DFT results

Zr$_4$GeSb (P4/mcc) was studied in DFT-r2SCAN, where its ε$_1$ at 633 nm equals 2.1 and its Im(ε) at 633 nm equals 20.
NiAsTe$_4$ (P2/m) was studied in r2SCAN+rVV10, where its ε$_1$ at 633 nm equals 1.4 and its Im(ε) at 633 nm equals 19.
DyPtGe2 (Immm) was studied in DFT-r2SCAN, where its ε$_1$ at 633 nm equals 6.1 and its Im(ε) at 633 nm equals 20.
Within r2SCAN+rVV10, BaPtBiSb (Cmcm) is found to have an ε$_1$ at 633 nm of -0.07 and an Im(ε) at 633 nm of 12.
Within DFT-r2SCAN, W$_2$AlGe$_3$ (P4mm) is found to have an ε$_1$ at 633 nm of 20 and an Im(ε) at 633 nm of 21.
Within DFT-r2SCAN, La$_2$NiAu$_2$ (C2/m) is found to have an ε$_1$ at 633 nm of -4.0 and an Im(ε) at 633 nm of 17.
LiIrSn$_4$ (I4/mcm) was studied in DFT-r2SCAN, where its ε$_1$ at 633 nm equals 2.3 and its Im(ε) at 633 nm equals 29.
Ca$_3$Pd$_8$Pt (R$\bar{3}$m) was studied in DFT-r2SCAN, where its ε$_1$ at 633 nm equals -9.2 and its Im(ε) at 633 nm equals 20.
Ta$_{14}$NbRh (Cmmm) was studied in DFT-r2SCAN, where its ε$_1$ at 633 nm equals -6.0 and its Im(ε) at 633 nm equals 16.
Sc$_2$RuBi (P4/mmm) was studied in DFT-r2SCAN, where its ε$_1$ at 633 nm equals -0.78 and its Im(ε) at 633 nm equals 20.
Within DFT-r2SCAN, Ti4InBi (Cmmm) is found to have an ε$_1$ at 633 nm of 2.5 and an Im(ε) at 633 nm of 22.
Within DFT-r2SCAN, CuV2Se4 (Fd-3m) is found to have an ε$_1$ at 633 nm of 5.9 and an Im(ε) at 633 nm of 5.5.
Within DFT-r2SCAN, Mg$_4$In (I4/m) is found to have an ε$_1$ at 633 nm of -34 and an Im(ε) at 633 nm of 14.
Mo2MnSnN (P4/mmm) was studied in DFT-r2SCAN, where its ε$_1$ at 633 nm equals -2.6 and its Im(ε) at 633 nm equals 23.
Within DFT-r2SCAN, Ca$_6$Au$_5$Ga (Immm) is found to have an ε$_1$ at 633 nm of -8.1 and an Im(ε) at 633 nm of 3.5.
SrGaSn$_3$ (C2/m) was studied in DFT-r2SCAN, where its ε$_1$ at 633 nm equals -7.3 and its Im(ε) at 633 nm equals 23.